Simulation summary

A Ga atom (bonded to 5 O; to 4 O without the defect; 3.65 Å from the defect) at interstitial H (charge -1; as H on metal; nearest metals Ga at 1.5 Å, Zn at 2.0 Å, Ga at 3.0 Å, Ga at 3.3 Å and Ga at 3.3 Å) in amorphous gallium-zinc oxide (5:1 Ga:Zn) was studied in LAK on r²SCAN geometries (remark: such values missed their lab check; a learned potential made the glass; usually not the lowest form at this charge; includes a lasting rearrangement of the glass), where its ⁷¹Ga quadrupole coupling constant (C_Q) equals 26.1 MHz.